First-principles data

TaSn2S4Se2 (P3m1); r2SCAN+D3(BJ); D(E) averaged from about 0.2 eV below to about 0.2 eV above EF 0.288 states/eV per atom
orthorhombic iron palladium (Pmma, No. 51); PBEsol; D(E) averaged from about 0.2 eV below to about 0.2 eV above EF 0.902 states/eV per atom; Fermi velocity averaged over the Fermi surface 3.079 10⁵ m/s; spin polarization near EF -71.33 %; largest local spin magnetic moment μ_spin 2.866 Bohr magnetons; MAE per atom (> 0 for easy axis) 0.043 meV per atom; magnetocrystalline anisotropy energy density (positive for an easy axis) 0.524 MJ/m³ [observed: FePd (L1_0): magnetic anisotropy constant 1.8 MJ/m³ (298 K, uniaxial constant Ku); FePd (P4/mmm): ordered moment 2.9 μB (for Fe, neutron diffraction)]
cubic Fe₇Cu (Fm3̄m, No. 225); HSE12s; D(E) averaged from about 0.2 eV below to about 0.2 eV above EF 0.448 states/eV per atom; spin polarization near EF -51.03 %; largest local spin magnetic moment μ_spin 3.319 Bohr magnetons
Ti3Sn (Cmcm), -1.5% biaxial strain in the (001) plane; r²SCAN; D(E) averaged from about 0.2 eV below to about 0.2 eV above EF 0.870 states/eV per atom; energy difference ΔE with respect to the unstrained lattice 6.488 meV per atom; average in-plane stress (tensile positive) -4.033 GPa
tetragonal Hf₂Ir₂Co₂ZnIn (P4̄m2, No. 115); MS0; D(E) averaged from about 0.2 eV below to about 0.2 eV above EF 0.342 states/eV per atom; spin polarization near EF 29.72 %; largest local spin magnetic moment μ_spin 1.286 Bohr magnetons
trigonal Ge₃SSe₃Te₂ (P3m1, No. 156), -1.2% biaxial strain in the (0001) plane; HSE06+D3(BJ); D(E) averaged from about 0.2 eV below to about 0.2 eV above EF 0.393 states/eV per atom
tetragonal ZrCuGe (I4/mmm, No. 139); SCAN; D(E) averaged from about 0.2 eV below to about 0.2 eV above EF 0.294 states/eV per atom
tetragonal Hf₃ScSb₂ (P4̄m2, No. 115); GAM; D(E) averaged from about 0.2 eV below to about 0.2 eV above EF 0.712 states/eV per atom
VMnAl2 (P4/mmm), -3% biaxial strain in the (001) plane; r²SCAN; D(E) averaged from about 0.2 eV below to about 0.2 eV above EF 0.485 states/eV per atom; Fermi velocity averaged over the Fermi surface 4.136 10⁵ m/s; spin polarization near EF -28.93 %; largest local spin magnetic moment μ_spin 3.044 Bohr magnetons
Nb8Ta (I4/mmm), on the lattice of V8Ta; PBEsol; D(E) averaged from about 0.2 eV below to about 0.2 eV above EF 1.039 states/eV per atom
ScCo3B2 (P6/mmm), +0.75% shear strain between [11-20] and [0001]; LDA; D(E) averaged from about 0.2 eV below to about 0.2 eV above EF 0.505 states/eV per atom; energy difference ΔE with respect to the unstrained lattice 0.280 meV per atom; shearing stress 1.240 GPa
rhombohedral CuZn₇ (R3̄m, No. 166); MS1; D(E) averaged from about 0.2 eV below to about 0.2 eV above EF 0.294 states/eV per atom
trigonal Ti₃CoPt₂Si₃ (P3m1, No. 156), -2% biaxial strain in the (0001) plane; PBEsol; D(E) averaged from about 0.2 eV below to about 0.2 eV above EF 0.487 states/eV per atom; energy difference ΔE with respect to the unstrained lattice 8.504 meV per atom; average in-plane stress (tensile positive) -4.392 GPa
tetragonal MgSc₃Au₂ (P4/mmm, No. 123); PBEsol; D(E) averaged from about 0.2 eV below to about 0.2 eV above EF 0.951 states/eV per atom
tetragonal FeCu₇ (I4/mmm, No. 139), on the lattice of FePd7; PBEsol; D(E) averaged from about 0.2 eV below to about 0.2 eV above EF 0.697 states/eV per atom; spin polarization near EF -55.67 %; largest local spin magnetic moment μ_spin 3.087 Bohr magnetons
orthorhombic Mo₅Ag₃ (Cmm2, No. 35); MS0; D(E) averaged from about 0.2 eV below to about 0.2 eV above EF 0.659 states/eV per atom
cubic IrMn₇ (Fm3̄m, No. 225), +0.5% uniaxial strain along [001]; PBEsol; D(E) averaged from about 0.2 eV below to about 0.2 eV above EF 1.519 states/eV per atom; largest local spin magnetic moment μ_spin 0.001 Bohr magnetons; energy difference ΔE with respect to the unstrained lattice 0.214 meV per atom; uniaxial stress (tension positive) 1.415 GPa
orthorhombic tantalum monocarbide (Cmcm, No. 63); TM; D(E) averaged from about 0.2 eV below to about 0.2 eV above EF 0.269 states/eV per atom; Fermi velocity averaged over the Fermi surface 7.236 10⁵ m/s
tetragonal YFe₂GeP (I4mm, No. 107), +2.4% uniaxial strain along [110]; AM05; D(E) averaged from about 0.2 eV below to about 0.2 eV above EF 0.539 states/eV per atom
GdIn4 (P21/m); HSE06; D(E) averaged from about 0.2 eV below to about 0.2 eV above EF 0.333 states/eV per atom; spin polarization near EF -7.26 %; largest local spin magnetic moment μ_spin 7.241 Bohr magnetons
tetragonal BaCoGa₆ (P4/mmm, No. 123); SG4; D(E) averaged from about 0.2 eV below to about 0.2 eV above EF 0.440 states/eV per atom
trigonal Lu₂C (P3̄m1, No. 164), on the lattice of Sc2C; PBEsol; D(E) averaged from about 0.2 eV below to about 0.2 eV above EF 0.758 states/eV per atom; Fermi velocity averaged over the Fermi surface 2.351 10⁵ m/s; elastic modulus C11 208.4 GPa; elastic modulus C12 90.00 GPa; elastic modulus C13 38.25 GPa; elastic modulus C33 199.5 GPa
orthorhombic ScZr₂Au₃Al₃ (Amm2, No. 38), +1% biaxial strain in the (001) plane; HSE06; D(E) averaged from about 0.2 eV below to about 0.2 eV above EF 0.323 states/eV per atom; energy difference ΔE with respect to the unstrained lattice 2.550 meV per atom; average in-plane stress (tensile positive) 2.175 GPa
tetragonal TiTa₂Fe₃ (P4/mmm, No. 123); PBEsol; D(E) averaged from about 0.2 eV below to about 0.2 eV above EF 0.773 states/eV per atom; spin polarization near EF 66.98 %; largest local spin magnetic moment μ_spin 1.010 Bohr magnetons; MAE per atom (> 0 for easy axis) -0.002 meV per atom; magnetocrystalline anisotropy energy density (positive for an easy axis) -0.024 MJ/m³; atomic orbital magnetic moment (most magnetic element) 0.023 Bohr magnetons